First-principles data

r²SCAN+rVV10 predicts that frankdicksonite (BaF2) has a modulus of elasticity in shear of 26 GPa and an elastic modulus (E) of 68 GPa. In experiments on it, the shear modulus is 25.5 GPa and the Young's modulus is 65.6 GPa (295 K, Hill average of single-crystal elastic constants).
HSE06+D3 predicts that KC6O3NH4 (P2_1/c, #14) has a magnetization M of 0.00 μB/atom.
r²SCAN+rVV10 predicts that Ag2SnF7 (C2/c, #15) has a ΔHf of -2.00 eV/atom.
rev-vdW-DF2 gives CClF3 (Cmc2_1, #36) a magnetization M of 0.00 μB/atom.
r²SCAN+U gives LiMn10O20 (C2/c) a modulus of elasticity in shear of 72 GPa and an elastic modulus (E) of 180 GPa.
AFQMC on the volume (with the RPA's size correction) predicts that MgSnN2 (Pmc2_1, #26) has a volume from auxiliary-field quantum Monte Carlo of 13.86 Å³ per atom, a relative change in cell volume on going from DFT to auxiliary-field QMC of -0.1 % and a bulk modulus from auxiliary-field quantum Monte Carlo of 139 GPa.
HSE06 predicts that LiMgSbO4 (P4122) has a computed minimum direct energy gap of 5.05 eV.
PBEsol gives the Zr2S3(131) surface (C2/m, #12) a work function of 3.99 eV.
r2SCAN predicts that the (11-1) surface of Ca2GaGeN (P21/m) has a surface formation energy of 0.79 J/m^2.
HSE06 gives Ca4MnO5 (I4/m, #87) a magnetization M of 0.00 μB/atom.
r2SCAN gives the NiSn2(110) surface (Fm-3m, #225) (ISPIN = 1) a surface formation energy of 0.72 J/m^2.
r2SCAN predicts that Sc5Ti3N8 (R-3m, #166) has a bulk modulus B0 of 243 GPa.
r2SCAN predicts that Sc4Ir3 (R-3, #148) has a magnetization M of 0.00 μB/atom.
r2SCAN gives ZrTi3N (Pm-3m, #221) a ΔHf of -0.75 eV/atom.
r2SCAN gives CoZnGa (P4/nmm) a maximum atomic magnetic moment μ_max of 0.92 μB, a μ_0M_s of 0.00 T, a magnitude of the spin polarisation P at the Fermi energy of 0.00 % and a FM stabilisation energy against the most favourable competing order of -5 meV per magnetic atom.
r2SCAN predicts that Sc5O7 (P-1) has a ρ_calc of 3.80 g/cm^3, an energy relative to competing phases of 109 meV per atom, an atomization energy per atom of 6.98 eV/atom and a Fermi-level density of states of 0.26 per eV per atom.
HSE06 gives cubic CsSrCl3 a computed electronic band gap of 6.41 eV.
r2SCAN predicts that La5Sn3 (P6_3/mcm, #193) (ISPIN = 1) has a ρ_calc of 6.29 g/cm^3, an atomization energy per atom of 4.50 eV/atom and a Fermi-level density of states of 0.936 per eV per atom.
the RPA on formation and cohesion (on r²SCAN's orbitals) predicts that LaPtGe (I4_1md, #109) has a ΔEf^RPA of -1.077 eV/atom.
r2SCAN gives Mn2VAl (Fm-3m, #225) a magnetization M of 1.04 μB/atom. Measurements on it find a saturation moment per atom of 0.485 μB (L21, 5 K).
r2SCAN predicts that Sc2C (P-3m1) has a maximum atomic magnetic moment μ_max of 0.10 μB, a μ_0M_s of 0.00 T, a magnitude of the spin polarisation P at the Fermi energy of 0.00 % and a FM stabilisation energy against the most favourable competing order of -26 meV per magnetic atom.
r2SCAN gives ThMnCo4 (P-6m2) a modulus of elasticity in shear of 30 GPa and an elastic modulus (E) of 84 GPa.
AFQMC on cohesion (with the RPA's size correction) gives Mg4ZnO5 (I4/m, #87) an atomisation energy per atom calculated with AFQMC of 4.89 eV/atom and a relative correlation contribution to the cohesive energy of 32 %.
HSE06 predicts that BaCu2Te2 (Pnma, #62) has a computed electronic band gap of 1.23 eV.